## orthorhombic antimony selenide (space group Pnma), -1% biaxial strain in the (100) plane
PET-OMat-S+D3(BJ) (machine-learned potential) results
lowest zone-center optical phonon frequency (negative if imaginary): 20.84 cm-1

## MgHgZnCdTe4 (space group Cm)
GAM results
lowest zone-center optical phonon frequency (negative if imaginary): 24.97 cm-1